Calculated properties

formula	space group	functional	electronic density of states near the Fermi level (within about 0.2 eV) [states/eV per atom]
Y4Ru2Ag	R-3m	optB88-vdW	0.491